Computed values

We ran r2SCAN+U on La4Ti9Si4O30 (space group C2/m) and found that its D(E$_{F}$) is 0.040 per eV per atom.

When Ag$_{2}$Br$_{5}$Pt (space group Cmcm, No. 63) is calculated with r2SCAN+rVV10, the D(E$_{F}$) is 0.061 per eV per atom.